{"compound": "monoclinic SiP2O7", "space_group": "P2_1/c", "method": "r2SCAN + SOC", "spin splitting of the valence band [meV]": 0.00, "valence-band spin-splitting coefficient α [eV Å]": 0.00, "conduction band spin-splitting energy [meV]": 0.00, "spin-splitting coefficient αCB [eV Å]": 0.00}
{"compound": "rhombohedral BaMgAg2", "space_group": "R3m", "method": "DFT-r2SCAN", "magnitude of the Mg quadrupole coupling constant [MHz]": 10.7, "Mg NQR frequency ν_NQR (highest line) [MHz]": 3.22}